| crystal | space group | theory | result |
|---|---|---|---|
| Mg2TiZn6 | P6/mmm | r2SCAN | bare intraband plasma frequency ħω_p 5.00 eV; minimum Drude plasma frequency over polarization directions 4.90 eV; lowest bulk plasmon energy 12.90 eV; plasmonic figure of merit −ε′/ε″ at 633 nm 0.37; solar absorptance of an opaque sample 32 %; T_lum (film thickness 10 nm) 16 % |
| Sr5MgIn4 | P4/mmm | r2SCAN | bare intraband plasma frequency ħω_p 4.64 eV; minimum Drude plasma frequency over polarization directions 3.76 eV; lowest bulk plasmon energy 9.92 eV; plasmonic figure of merit −ε′/ε″ at 633 nm 0.59; solar absorptance of an opaque sample 34 %; T_lum (film thickness 10 nm) 37 % |
| LaSn2Se4 | Cmcm | r2SCAN+rVV10 | bare intraband plasma frequency ħω_p 2.41 eV; minimum Drude plasma frequency over polarization directions 2.18 eV; lowest bulk plasmon energy 15.66 eV; solar absorptance of an opaque sample 63 %; T_lum (film thickness 10 nm) 29 %; hyperbolic bandwidth 0.00 eV |
| Y2Rh4In3 | Cmce | r2SCAN | bare intraband plasma frequency ħω_p 2.60 eV; minimum Drude plasma frequency over polarization directions 2.30 eV; lowest bulk plasmon energy 13.09 eV; plasmonic figure of merit −ε′/ε″ at 633 nm 0.18; solar absorptance of an opaque sample 40 %; T_lum (film thickness 10 nm) 25 % |
| Ti2NiIr | Fmmm | r2SCAN | bare intraband plasma frequency ħω_p 3.69 eV; minimum Drude plasma frequency over polarization directions 3.60 eV; lowest bulk plasmon energy 14.46 eV; solar absorptance of an opaque sample 45 %; T_lum (film thickness 10 nm) 25 %; hyperbolic bandwidth 0.00 eV |
| η-MgZn2 | P63/mmc | r2SCAN | bare intraband plasma frequency ħω_p 5.34 eV; lowest bulk plasmon energy 12.20 eV; plasmonic figure of merit −ε′/ε″ at 633 nm 0.77; solar absorptance of an opaque sample 23 %; T_lum (film thickness 10 nm) 10 %; hyperbolic bandwidth 0.00 eV |
| NaPtPb2 | Cmcm | r2SCAN | bare intraband plasma frequency ħω_p 4.40 eV; minimum Drude plasma frequency over polarization directions 4.16 eV; lowest bulk plasmon energy 12.10 eV; plasmonic figure of merit −ε′/ε″ at 633 nm 0.34; solar absorptance of an opaque sample 40 %; T_lum (film thickness 10 nm) 32 % |
| Mn2Fe2Co2GaAl | P-4m2 | r2SCAN | bare intraband plasma frequency ħω_p 3.23 eV; lowest bulk plasmon energy 16.48 eV; solar absorptance of an opaque sample 46 %; T_lum (film thickness 10 nm) 19 %; hyperbolic bandwidth 0.00 eV; mean ε2 over 800–2500 nm (interband only, no Drude term) 21 |
| Sc4Zn2GaAl | R-3m | r2SCAN | bare intraband plasma frequency ħω_p 2.88 eV; minimum Drude plasma frequency over polarization directions 2.75 eV; lowest bulk plasmon energy 13.90 eV; plasmonic figure of merit −ε′/ε″ at 633 nm 0.01; solar absorptance of an opaque sample 47 %; T_lum (film thickness 10 nm) 22 % |
| PaCo2Ni | P4/mmm | r2SCAN | bare intraband plasma frequency ħω_p 4.19 eV; minimum Drude plasma frequency over polarization directions 4.07 eV; lowest bulk plasmon energy 12.28 eV; solar absorptance of an opaque sample 48 %; T_lum (film thickness 10 nm) 16 %; hyperbolic bandwidth 0.00 eV |
| Gd2CBr | P6_3/mmc | r2SCAN | bare intraband plasma frequency ħω_p 2.30 eV; minimum Drude plasma frequency over polarization directions 1.20 eV; lowest bulk plasmon energy 15.81 eV; solar absorptance of an opaque sample 67 %; T_lum (film thickness 10 nm) 65 %; hyperbolic bandwidth 0.00 eV |
| MgPt2Zn | P4/mmm | r2SCAN | bare intraband plasma frequency ħω_p 7.16 eV; minimum Drude plasma frequency over polarization directions 6.77 eV; lowest bulk plasmon energy 15.39 eV; plasmonic figure of merit −ε′/ε″ at 633 nm 0.43; solar absorptance of an opaque sample 34 %; T_lum (film thickness 10 nm) 29 % |
| Mn2RhAuN | P4/mmm | r2SCAN | bare intraband plasma frequency ħω_p 3.43 eV; minimum Drude plasma frequency over polarization directions 2.88 eV; lowest bulk plasmon energy 11.38 eV; solar absorptance of an opaque sample 47 %; T_lum (film thickness 10 nm) 22 %; hyperbolic bandwidth 0.00 eV |
| NaSn5 | P-421m | r2SCAN | bare intraband plasma frequency ħω_p 4.36 eV; minimum Drude plasma frequency over polarization directions 0.97 eV; lowest bulk plasmon energy 12.88 eV; solar absorptance of an opaque sample 43 %; T_lum (film thickness 10 nm) 19 %; hyperbolic bandwidth 0.38 eV |
| Ta6NbAl | Pm-3 | r2SCAN | bare intraband plasma frequency ħω_p 3.09 eV; lowest bulk plasmon energy 20.81 eV; plasmonic figure of merit −ε′/ε″ at 633 nm 0.23; solar absorptance of an opaque sample 34 %; T_lum (film thickness 10 nm) 18 %; mean ε2 over 800–2500 nm (interband only, no Drude term) 73 |
| HfRhCuIn | F-43m | r2SCAN | bare intraband plasma frequency ħω_p 4.38 eV; lowest bulk plasmon energy 13.64 eV; solar absorptance of an opaque sample 47 %; T_lum (film thickness 10 nm) 39 %; mean ε2 over 800–2500 nm (interband only, no Drude term) 24 |
| Y3Ni4Zn2 | C2/m | r2SCAN | bare intraband plasma frequency ħω_p 3.59 eV; minimum Drude plasma frequency over polarization directions 2.78 eV; lowest bulk plasmon energy 13.07 eV; plasmonic figure of merit −ε′/ε″ at 633 nm 0.16; solar absorptance of an opaque sample 38 %; T_lum (film thickness 10 nm) 26 % |
| V8W3Al | R3m | r2SCAN | bare intraband plasma frequency ħω_p 2.98 eV; minimum Drude plasma frequency over polarization directions 2.83 eV; lowest bulk plasmon energy 21.07 eV; solar absorptance of an opaque sample 39 %; T_lum (film thickness 10 nm) 13 %; hyperbolic bandwidth 0.00 eV |
| LaZn2P2 | P-3m1 | r2SCAN | bare intraband plasma frequency ħω_p 3.97 eV; minimum Drude plasma frequency over polarization directions 1.55 eV; lowest bulk plasmon energy 14.86 eV; solar absorptance of an opaque sample 58 %; T_lum (film thickness 10 nm) 44 %; hyperbolic bandwidth 0.65 eV |
| Sc4Al3Si | Pmm2 | r2SCAN | bare intraband plasma frequency ħω_p 3.19 eV; minimum Drude plasma frequency over polarization directions 2.47 eV; lowest bulk plasmon energy 14.41 eV; solar absorptance of an opaque sample 48 %; T_lum (film thickness 10 nm) 34 %; hyperbolic bandwidth 0.00 eV |
| inverse Heusler Fe2NiAl | - | r2SCAN | bare intraband plasma frequency ħω_p 5.62 eV; lowest bulk plasmon energy 16.98 eV; plasmonic figure of merit −ε′/ε″ at 633 nm 0.08; solar absorptance of an opaque sample 41 %; T_lum (film thickness 10 nm) 24 %; mean ε2 over 800–2500 nm (interband only, no Drude term) 21 |
| Cu5Ge2 | Cmcm | r2SCAN | bare intraband plasma frequency ħω_p 7.31 eV; minimum Drude plasma frequency over polarization directions 5.97 eV; lowest bulk plasmon energy 16.31 eV; plasmonic figure of merit −ε′/ε″ at 633 nm 2.0; solar absorptance of an opaque sample 21 %; T_lum (film thickness 10 nm) 39 % |
| LaCuSbO | P4/nmm | r2SCAN | bare intraband plasma frequency ħω_p 3.47 eV; minimum Drude plasma frequency over polarization directions 1.36 eV; lowest bulk plasmon energy 1.78 eV; width of the transparent region above the plasmon frequency 0.50 eV; solar absorptance of an opaque sample 59 %; T_lum (film thickness 10 nm) 72 % |
| Ca3Ag2In7 | R-3m | r2SCAN | bare intraband plasma frequency ħω_p 5.27 eV; minimum Drude plasma frequency over polarization directions 3.94 eV; lowest bulk plasmon energy 10.92 eV; plasmonic figure of merit −ε′/ε″ at 633 nm 0.60; solar absorptance of an opaque sample 29 %; T_lum (film thickness 10 nm) 23 % |
| Rh5Zn4Ga | P4/mmm | r2SCAN | bare intraband plasma frequency ħω_p 6.29 eV; minimum Drude plasma frequency over polarization directions 5.44 eV; lowest bulk plasmon energy 16.01 eV; solar absorptance of an opaque sample 38 %; T_lum (film thickness 10 nm) 30 %; hyperbolic bandwidth 0.00 eV |
| SrAu4In5 | C2/m | r2SCAN | bare intraband plasma frequency ħω_p 4.54 eV; minimum Drude plasma frequency over polarization directions 3.27 eV; lowest bulk plasmon energy 10.33 eV; plasmonic figure of merit −ε′/ε″ at 633 nm 0.53; solar absorptance of an opaque sample 31 %; T_lum (film thickness 10 nm) 22 % |
| YMg2Ag2 | I4/mmm | r2SCAN | bare intraband plasma frequency ħω_p 6.20 eV; minimum Drude plasma frequency over polarization directions 5.78 eV; lowest bulk plasmon energy 10.36 eV; plasmonic figure of merit −ε′/ε″ at 633 nm 0.79; solar absorptance of an opaque sample 27 %; T_lum (film thickness 10 nm) 36 % |
| Pd5BiAs | P4/mmm | r2SCAN | bare intraband plasma frequency ħω_p 4.53 eV; minimum Drude plasma frequency over polarization directions 4.32 eV; lowest bulk plasmon energy 19.46 eV; plasmonic figure of merit −ε′/ε″ at 633 nm 0.17; solar absorptance of an opaque sample 41 %; T_lum (film thickness 10 nm) 23 % |
| MgIr2Ge | Cmcm | r2SCAN | bare intraband plasma frequency ħω_p 5.07 eV; minimum Drude plasma frequency over polarization directions 2.73 eV; lowest bulk plasmon energy 21.79 eV; plasmonic figure of merit −ε′/ε″ at 633 nm 0.15; solar absorptance of an opaque sample 42 %; T_lum (film thickness 10 nm) 30 % |
| MgZrInGa | Pmmm | r2SCAN | bare intraband plasma frequency ħω_p 5.15 eV; minimum Drude plasma frequency over polarization directions 4.90 eV; lowest bulk plasmon energy 13.96 eV; solar absorptance of an opaque sample 44 %; T_lum (film thickness 10 nm) 18 %; hyperbolic bandwidth 0.00 eV |
| CaAu2Al5 | Immm | r2SCAN | bare intraband plasma frequency ħω_p 5.18 eV; minimum Drude plasma frequency over polarization directions 4.64 eV; lowest bulk plasmon energy 14.84 eV; solar absorptance of an opaque sample 39 %; T_lum (film thickness 10 nm) 13 %; hyperbolic bandwidth 0.00 eV |
| La8NiAu2 | C2/m | r2SCAN | bare intraband plasma frequency ħω_p 2.39 eV; minimum Drude plasma frequency over polarization directions 2.12 eV; lowest bulk plasmon energy 10.92 eV; plasmonic figure of merit −ε′/ε″ at 633 nm 0.45; solar absorptance of an opaque sample 34 %; T_lum (film thickness 10 nm) 21 % |